Computed values

Q: What does optB88-vdW give for Sc₆Ir₃NiPd₂ (Cmmm, #65) (remark: doubtful: it includes the strain energy of another functional's geometry)?
A: The mixing energy relative to Sc₂IrPd and Sc₂IrNi in the P4/mmm structure is 6.584 meV per atom.